Computed values

Formula  Space group  Case  Method  Relative change in volume ΔV/V0 [%]
HfSTe  R-3m  at 4 GPa  r2SCAN+rVV10  -9.130